First-principles data

1. Al (Fm-3m, no. 225), isolated 1.83 nm thick (110) slab, conduction along [1-10] at 300 K, 13 atomic planes thick: RPBE on rescaled r2SCAN geometries (remark: not checked against measurements) ballistic conductance per unit width for a Fermi level shift of -0.2 eV 29.6 G₀/nm, ballistic conductance per unit width for a Fermi level shift of -0.1 eV 30.0 G₀/nm, ballistic conductance per unit width for a Fermi level shift of +0.1 eV 34.1 G₀/nm, ballistic conductance per unit width for a Fermi level shift of +0.2 eV 33.8 G₀/nm
2. W (Im-3m), Al on W's site next to a vacancy of W, in the lowest form on its migration path: RPBE (remark: the same calculation in PBEsol missed its lab check) lowest principal elastic dipole moment (positive sign: defect expands the lattice) -14.3 eV, second-largest principal component of the elastic dipole tensor (positive if the defect expands the lattice) -10.4 eV, highest principal component of the elastic dipole tensor, P_max (positive for expansion of the host) -10.4 eV
3. Rh (Fm-3m, no. 225), isolated 3.08 nm thick (111) slab, 14 monolayers: r2SCAN (remark: not checked against measurements; magnetic here, unlike the bulk, perhaps spuriously) excess energy with respect to bulk at 0 K 0.124 eV/atom, effective surface energy γ_eff at 0 K (excess energy per nominal area) 2.22 J m⁻²
4. H solute at the Σ5(210)[001] STGB in bcc Mo, Γ = 1/0.89 atoms/nm²: PBEsol (remark: the same calculation in r2SCAN missed its lab check) minimum segregation energy over all sites, relative to an interstitial site in bulk Mo (negative if bound) -0.93 eV
5. Al-terminated Al3Ti(110) with an adlayer of CH3O, slab area 1.4 × 10⁻¹⁴ cm² per cell: rev-vdW-DF2 (remark: the surface itself rearranges) surface work function at 8.6 adsorbates/nm² 2.21 eV, Bader net charge per adsorbed species (mean) at 8.6/nm² -0.95 e, surface work function at 10.0 adsorbates/nm² 2.08 eV, Bader net charge per adsorbed species (mean) at 10.0/nm² -0.94 e
6. diamond cubic Si, substitutional Ge dopant next to a C interstitial defect, charge +1, Cs symmetry, local vibrational mode: the 2nd highest of 2: r2SCAN harmonic isotope shift ν(¹³C) − ν(¹²C) for substitution of the defect C atom -26.7 cm^-1
7. reaction Ru(acac)3* → Ru(acac)2* + acac* on Al-terminated RuAl(100), acac: acetylacetonate: rev-vdW-DF2 (remark: this method puts whole depositions too far uphill) ΔE_rxn (species adsorbed separately) -4.33 eV
8. SiCl4 on GaAs(100) (2×2) with As dimers each bearing a single H, intact molecule, surface coverage 0.78 nm^-2: HSE06-D3//r2SCAN+rVV10 (remark: not checked against measurements) adsorption energy (negative if bound) -0.62 eV